Computed values

- SnSrTeO6 in P-31c: DFT-r2SCAN energy above the convex hull 0.0 meV/atom, cohesive energy 4.67 eV atom⁻¹, density 5.43 g/cm³, heat of formation with spin-orbit effects included -1.950 eV atom⁻¹
- K2NiF4-type RuBa2O4: DFT-r2SCAN bare Drude plasma energy 2.43 eV, smallest principal Drude plasma energy ħω_p 0.54 eV, lowest plasmon frequency 1.25 eV, width of the transparency window above the plasmon 0.83 eV, fraction of incident sunlight absorbed by an opaque specimen 74 %, T_vis of a 10 nm film 78 %